DFT results

DFT-r2SCAN gives NbTeSe (P3m1) a spin polarization of the current (negative for minority spin) of 0.0 %, a lowest Drude plasma frequency in any crystal direction of 2.59 eV, a plasma frequency maximized over polarization directions of 4.38 eV, a resistivity × mean free path (ρλ) of 15.1 10⁻¹⁶ Ω m², a minimum ρλ over the transport axes of 12.2 10⁻¹⁶ Ω m² and a ρλ along the worst axis of 28.7 10⁻¹⁶ Ω m².
DFT-r2SCAN predicts that Aurivillius-phase BaBi2Nb2O9 has an average volume per atom of 13.7 Å^3/atom.
DFT-HSE06 gives Cu2SiTe2S (Cc, No. 9) a calculated minimum direct energy gap of 0.76 eV.
DFT-r2SCAN predicts that ScInS2 (scandium indium sulfide) (R-3m, No. 166) has an electron effective mass of 0.89 m0.
In the lab, CuP2 (P21/c) shows a density of 4.2 g/cm³ (CuP2 type, 298 K). DFT-r2SCAN gives CuP2 (copper phosphide) (P21/c, No. 14) a density of 4.35 g/cm^3, an E_compound − E_competing phases of -23 meV/atom and a cohesive energy per atom of 3.72 eV atom⁻¹.
r2SCAN+rVV10 predicts that KBrCl2 (Pbca, No. 61) has a total magnetic moment per atom of 0.00 μ_B/atom.
DFT-r2SCAN predicts that alpha-SrTa2O6 has a density of 7.64 g/cm^3, an E_compound − E_competing phases of -30 meV/atom and a cohesive energy per atom of 7.16 eV atom⁻¹.
DFT-r2SCAN gives ZrTcGa (Imma) a total magnetic moment per atom of 0.00 μ_B/atom.
DFT-r2SCAN gives Sr2FeRhO4 (strontium iron rhodium oxide) (I4/mmm, No. 139) a density of 6.10 g/cm^3, a cohesive energy per atom of 5.22 eV atom⁻¹ and a Fermi-level density of states of 0.25 per eV per atom.
DFT-HSE06 gives Cs2Ra2SnTe (cesium radium tin telluride) (P21/m, No. 11) a calculated minimum direct energy gap of 0.44 eV.
vdW-DF3-opt2 predicts that La2OsI2 (lanthanum osmium iodide) (R-3m, No. 166) has a formation enthalpy of -0.80 eV atom⁻¹.
DFT-r2SCAN predicts that KBaNb2O6 (potassium barium niobium oxide) (P4/mmm, No. 123) has a calculated bandgap energy of 0.00 eV.